Calculated properties

Calculations on the (101) surface of La2Ir (Pnma) with DFT-r2SCAN yield a surface energy σ of 0.54 J/m^2. With DFT-HSE06, we obtain for MgNbIrZn (F-43m, #216) a theoretical minimum direct band gap of 1.64 eV and a theoretical electronic band gap Eg with SOC included of 1.24 eV. Calculations on K₂Ni₄CuSn₃ (I4/mmm, #139) with r²SCAN+rVV10, with faces that a learned potential relaxed and DFT didn't yield an E_f (5 nm NP, from slabs relaxed by MLIP, not DFT) of -0.008 eV per atom. Calculations on Sc2TeSe2 (Immm) with DFT-HSE06 yield a theoretical minimum direct band gap of 2.06 eV and a theoretical electronic band gap Eg with SOC included of 1.16 eV. Calculations on the (230) surface of Cu2HgSiS4 (Pmn21) with DFT-r2SCAN (remark: perhaps lowered by a distortion) yield a surface energy σ of 0.31 J/m^2. Calculations on the (010) surface of CuTiRuO₆ (Pna2₁, #33) with DFT-r2SCAN yield a vacuum work function of 6.71 eV. With DFT-r2SCAN, we obtain for Sc₃Ti₄ReN₈ (Cm, #8) a G of 172 GPa and a Young's modulus of 423 GPa. With DFT-r2SCAN, we obtain for Ca₃Ga₃Ge₃O₁₄ (P321, #150) a total magnetic moment per atom of 0.04 Bohr magnetons per atom. With DFT-r2SCAN, we obtain for Ba₆La₃Cu₆Ta₃O₂₅ (Cmmm, #65) a K0 of 146 GPa. Calculations on the (110) surface of CuHgZnAlTe₄ (Pc, #7) with r²SCAN+rVV10 yield a surface energy σ of 0.35 J/m^2. Calculations on V₇SiO₂₀ (P-1, #2) with r²SCAN+U yield a G of 20 GPa and a Young's modulus of 49 GPa. With DFT-r2SCAN, we obtain for SrAl₂C₂ (Fddd, #70) a G of 72 GPa and a Young's modulus of 180 GPa. Calculations on the (101) surface of Sr₂IrSbO₆ (P2₁/c, #14) with DFT-r2SCAN yield a vacuum work function of 3.31 eV. With DFT-r2SCAN, we obtain for NaMg₆AlGe₃O₁₃(OH)F (P-1, #2) a total magnetic moment per atom of 0.00 Bohr magnetons per atom. With DFT-r2SCAN, we obtain for CeSc₂In₉(BO₃)₁₂ (P-3, #147) a formation enthalpy of -2.53 eV per atom. With r²SCAN+D4, we obtain for Ge₁₆HF₃₁ (P1, #1) an atomic volume of 15.5 Å3/atom. Calculations on the (10-11) surface of YSF (P63/mmc) with r²SCAN+rVV10 yield a surface energy σ of 0.97 J/m^2. Calculations on Al₂SbP (I-42d, #122) with DFT-HSE06 yield a theoretical minimum direct band gap of 1.80 eV. With the study of doping limits (r²SCAN+rVV10, against HSE06's band edges), we obtain for Mg₄TeSe₃ (Pmn2₁, #31) a p-type pinning energy relative to the VBM of -0.11 eV, an E_CBM − E_pin for n-type doping of -0.51 eV and a max(n-type doping limit below CBM, p-type doping limit above VBM) of -0.11 eV. With DFT-r2SCAN, we obtain for chalcopyrite-type zinc silicon diphosphide an atomic volume of 18.9 Å3/atom. Calculations on Hf2N2Te (C2/c) (start: r²SCAN) with G0W0@r²SCAN yield a minimum direct G0W0 band gap (r2SCAN starting point) of 2.47 eV and an energy difference between the lowest direct and fundamental quasiparticle gaps (G₀W₀, r²SCAN starting point) of 0.14 eV. Calculations on Ga₂AlIrO₆ (P2₁/m, #11) with DFT-HSE06 yield a total magnetic moment per atom of 0.00 Bohr magnetons per atom. With DFT-r2SCAN, we obtain for the (20-23) surface of La₃AlN (P6₃/mmc, #194) a surface energy σ of 0.94 J/m^2. Calculations on Mo2ReIr2B3 (P3m1) with DFT-r2SCAN yield a density of 13.83 g cm⁻³, an energy relative to competing phases of 354 meV/atom, an E_coh per atom of 6.54 eV per atom and a total density of states (TDOS) at EF of 0.67 per eV per atom.